First-principles data

* antimony trioxide (C2/c), ISPIN = 1: r²SCAN+rVV10 heat of formation -1.4 eV/atom; vs measured: Sb2O3 (phase not stated): formation enthalpy = -165.4 kcal/mol (291 K)
* ScLuS2 (R-3m): r²SCAN heat of formation -2.1 eV/atom
* Rh3SmB2 (P6/mmm): r²SCAN heat of formation -0.8 eV/atom
* RbSrBi (P4/nmm): r²SCAN+rVV10 heat of formation -0.9 eV/atom
* Sn2K2Si2O7 (P-3m1): r²SCAN+rVV10 heat of formation -2.4 eV/atom
* ammonium tetrafluorogallate (I-4c2): r²SCAN heat of formation -1.8 eV/atom
* Cd2SeCl2 (I-4m2): r²SCAN+rVV10 heat of formation -1.1 eV/atom
* NaAsSe2 (Cc): r²SCAN heat of formation -0.7 eV/atom
* Sn2CsBr5 (I4/mcm): r²SCAN heat of formation -1.2 eV/atom
* PbPoO3 (P4_1): r²SCAN heat of formation -1.1 eV/atom
* CaSb2S4 (R-3m): optB86b-vdW heat of formation -0.8 eV/atom
* YSi3 (I4/mmm): r²SCAN heat of formation -0.3 eV/atom
* Zn2CaGe2 (I4/mmm): GGA-PBEsol heat of formation -0.3 eV/atom
* columbite-type calcium metaniobate: r²SCAN+rVV10 heat of formation -3.2 eV/atom; vs measured: formation enthalpy = -2675.2 kJ/mol (298 K)
* SnNiLi2 (F-43m): r²SCAN heat of formation -0.3 eV/atom
* WNb2BaSe6 (P-62m): HSE heat of formation -1.2 eV/atom
* Hg2SiTe4 (I-4): HSE heat of formation -0.2 eV/atom
* lithium tetrafluoroaluminate (Cccm): r²SCAN heat of formation -3.6 eV/atom
* LiSb2O3I (P321): r²SCAN+rVV10 heat of formation -1.5 eV/atom
* barium metaphosphate (Pna2_1): r²SCAN heat of formation -2.7 eV/atom
* YAs2O4Cl (Amm2): r²SCAN+rVV10 heat of formation -2.1 eV/atom
* Zr5Li2S8 (C2/m): r²SCAN heat of formation -1.8 eV/atom
* beryllium tungstate (I4_1/amd): r²SCAN heat of formation -2.4 eV/atom
* Pd2IrTe6 (P-31m): r²SCAN+rVV10 heat of formation -0.4 eV/atom
* ReZn2KN4 (I-42m): r²SCAN heat of formation -0.2 eV/atom
* Mg3ZnAl3Si2 (P-62m): r²SCAN heat of formation -0.1 eV/atom
* chalcopyrite silver indium selenide: HSE06+D3 heat of formation -0.5 eV/atom; vs measured: formation enthalpy = -241.8 kJ/mol
* TlCsCl2 (Pm): r²SCAN heat of formation -1.7 eV/atom
* zirconium silicon sulfide (P4/nmm): r²SCAN+rVV10 heat of formation -1.4 eV/atom
* HfLi2N2 (P-3m1): r²SCAN heat of formation -1.4 eV/atom
* GaV2N MAX phase: r²SCAN heat of formation -0.9 eV/atom
* Cd4RbAs3 (P4/mmm): r²SCAN heat of formation -0.3 eV/atom